Formula & Symmetry & Theory & Remark & Highest optical phonon frequency at Γ [1/cm] \\
\hline
tetragonal yttrium oxyfluoride & - & DFT-PBEsol & without LO-TO splitting & 541 \\
CuFe$_2$Ca$_2$ & Immm & SevenNet-l3i5 (machine-learned potential) & not the ground state; doubtful: it relaxed to a cell whose proportions differ from the given one's by over 8%; without LO-TO splitting & 287 \\
BiTaLi$_2$O$_6$ & R3 & SevenNet-0 (machine-learned potential) & without LO-TO splitting & 728 \\
Au2Ga & Fm-3m & PET-OMat-S (machine-learned potential) & without LO-TO splitting & 158 \\
Cu3AsTe4 & Pmn21 & PET-MAD-S 1.6 (machine-learned potential) & without LO-TO splitting & 191 \\
BiZn$_2$Pd$_8$ & C2/m & PET-OMat-S (machine-learned potential) & without LO-TO splitting & 202 \\
ordered Cd$_{0.2}$Zn$_{0.8}$O & Immm & MACE-MPA-0 (machine-learned potential) & without LO-TO splitting & 501 \\
IrNiBaSi$_2$ & I$\bar{4}$m2 & DFT-PBEsol & without LO-TO splitting & 400 \\
NiCo$_2$CrN & P4/mmm & DFT-PBEsol & without LO-TO splitting & 684 \\
GaMnPdHf & F$\bar{4}$3m & DFT-PBEsol & without LO-TO splitting & 212 \\
Ba2Ag4InSn3 & P-4m2 & DFT-HSE06 & without LO-TO splitting & 148 \\
Fe2PtNiN & P4/mmm & DFT-PBEsol & without LO-TO splitting & 629 \\